DFT results

At the BEEF-vdW level, a Pt(Pd) center in ZrPdIn5 (space group P4/mmm, no. 123) (1/4 substitution) shows a DOS near E_F (about ±0.4 eV) of 0.522 states/eV per atom.